| Compound | Symmetry | Method | Elastic constant C44 [GPa] | Poisson's ratio (Hill average) | Longitudinal speed of sound in a polycrystal [km/s] | Transverse speed of sound in a polycrystal [km/s] | Elastic Debye temperature [K] |
|---|---|---|---|---|---|---|---|
| Hg₄SSe₂Te | P4̄m2 | PET-MAD-S 1.6 (machine-learned potential) | 20.37 | 0.364 | 2.866 | 1.325 | 142.7 |